DFT results

| compound | case | method | remark | absolute IR intensity A per cell (E-field perpendicular to the surface) [km/mol] |
|---|---|---|---|---|
| amorphous SiO<sub>2</sub> surface carrying 4.1 × 10¹⁴ OH/cm² | band of the rock of CH3 bonded to C (mixed with the C-C stretch of CH3 bonded to C; the 2nd highest in wavenumber of 3 such; one mode per cell) at the reacting site after the step O-H* + SiMe3(OEt) → O-SiMe2(OEt)* + CH4, 1.5 nm² surface cell | r²SCAN+rVV10 | not checked against measurements; one small patch, and a learned potential made the glass; the product may have lower forms | 8.7 |